First-principles data

Compound; Space group; Case; Theory; Remark; Result; experimental value
Hf1 N2 W1; P-6m2; pressure: 8 GPa; r2SCAN meta-GGA; -; "lattice parameter a 2.920 angstrom; length of lattice vector c 5.730 angstrom; D_calc 15.32 g/cm3; ⟨d_NN⟩ 2.168 angstrom; minimum first-shell distance around N 2.121 angstrom; volumetric change -2.443 %"; -
PdNiSi2; P4mm; -; DFT (PBEsol); -; "density of electronic states g(E) within roughly 0.2 eV on either side of the Fermi level 0.271 states/eV per atom; mean Fermi speed 6.463 10⁵ m/s"; -
Al1 In1 P1 Sb1; Pmm2; (001)-plane biaxial strain: +2%, cell clamped out of plane; PET-OMat-S (machine-learned potential); -; "E_strain 8.158 meV per atom; mean in-plane normal stress in the tension-positive convention 2.230 GPa"; -
ecandrewsite (zinc metatitanate); -; -; DFT (PBEsol); -; V/N 10 Å³/atom; -
N6 Sc5 Y1; P4/mmm; -; r2SCAN meta-GGA; -; calculated minimum direct band gap 0.319 eV; -
Al4 Ni3; C2/m; in the Ni3Sn4 lattice; DFT (PBEsol); -; density of electronic states g(E) within roughly 0.2 eV on either side of the Fermi level 0.511 states/eV per atom; -
Nb1 O4 Ti1; R-3m; -; DFT-LDA; doubtful: it includes the strain energy of another functional's geometry; formation energy -3.0 eV atom⁻¹; -
antifluorite potassium hexachloroplatinate; -; -; HSE06 hybrid DFT; -; calculated minimum direct band gap 3.240 eV; -
N4 Ti7 Zr1; Cm; ε_biax = -1% in the (001) plane; DFT (PBEsol); -; "maximum first-shell bond length around zirconium 2.177 angstrom; (001) out-of-plane strain 1.032 %"; -
Ni1 Ru1 Si4; R-3m; -; DFT (PBE); -; formation energy -0.3 eV atom⁻¹; -
Ni1 Ru5 Ta2 Ti2; P4mm; -3.6% uniaxial deformation along [100], cell otherwise fixed; DFT (PBEsol); -; "⟨d_NN⟩ 2.586 angstrom; minimum first-shell distance around Ni 2.509 angstrom; maximum first-shell bond length around nickel 3.105 angstrom"; -
cubic perovskite lead zirconate; -; -; DFT (PBE); -; conduction-band effective mass 0.28 m_e; -
NaAsSe2; R-3m; -; r2SCAN meta-GGA; -; "Hill shear modulus 29.63 GPa; Hill Young's modulus E_H 73.01 GPa; c11 99.12 GPa; c12 22.59 GPa; c13 25.22 GPa"; -
magnesium titanate; P4mm; -; GLLB-SC; -; calculated minimum direct band gap 5.448 eV; MgTiO3 (geikielite, R-3): band gap 3.7 eV
Br2 F2 Sn1; Cmmm; ε_biax = +1.2% in the (010) plane; HSE06 hybrid DFT; -; calculated minimum direct band gap 2.696 eV; -
Co1 Fe2; R32; ε_biax = -1.5% in the (0001) plane; DFT (PBEsol); -; V/N 10 Å³/atom; -